{"formula": "ordered W0.5Mo0.5N", "sg": "#25", "case": "(001) plane strained biaxially by +3%, remaining dimensions unchanged", "xc": "PBE", "frequency of the lowest Γ-point optical mode (negative values denote imaginary frequencies) [cm^-1]": -95.38}
{"formula": "AlB2-type zirconium boride", "sg": "#191", "xc": "PBE", "density of electronic states g(E) within roughly 0.2 eV on either side of the Fermi level [states/eV per atom]": 0.105, "direction-averaged Drude plasma frequency [eV]": 4.394, "intraband plasma frequency ωp (E ∥ ab) [eV]": 4.455, "c-axis Drude plasma frequency [eV]": 4.270, "directionally averaged resistivity–mean free path product [10⁻¹⁶ Ω m²]": 23.09, "ρλ figure of merit for basal-plane transport [10⁻¹⁶ Ω m²]": 22.47}
{"formula": "ordered Ta1.5Nb0.5O5", "sg": "#8", "case": "under biaxial strain of +1.5% in the (100) plane", "xc": "PBEsol", "calculated min. direct gap [eV]": 1.891}
{"formula": "TaWCo6", "sg": "#187", "xc": "r2SCAN", "density of electronic states g(E) within roughly 0.2 eV on either side of the Fermi level [states/eV per atom]": 0.902}
{"formula": "Ga5AlAs6", "sg": "#146", "case": "(0001) plane strained biaxially by +3.6%, remaining dimensions unchanged", "xc": "PBEsol", "E_strained − E_unstrained [meV/atom]": 29.58, "average in-plane stress (tensile positive) [GPa]": 5.322}
{"formula": "AuAg3In4", "sg": "#156", "case": "+2.4% strain along [0001], no Poisson relaxation", "xc": "RPBE", "density of electronic states g(E) within roughly 0.2 eV on either side of the Fermi level [states/eV per atom]": 0.307}
{"formula": "Th2Sn3Bi3", "sg": "#166", "case": "uniaxially strained by +1.5% along [0001]", "xc": "r2SCAN", "unit-cell edge length a [angstrom]": 6.836, "length of lattice vector c [angstrom]": 17.06, "calculated density [g/cm^3]": 10.44, "⟨dNN⟩ [angstrom]": 3.418, "min. Bi–1NN distance [angstrom]": 3.418, "longest Bi bond length in the first coordination shell [angstrom]": 3.460}
{"formula": "Sb2Se2Te", "case": "sheet, -1.5% biaxial strain in its plane", "xc": "LAK", "remark": "doubtful", "conduction band minimum below the vacuum level [eV]": 4.5}